PbNiC₂O₆ [R3̄m] (at 7.5 gigapascals) was studied in PBEsol+DMFT, where its maximum long-time d-shell magnetic moment in the paramagnetic phase equals 1.845 μB and its largest instantaneous d-electron local moment equals 1.886 μB.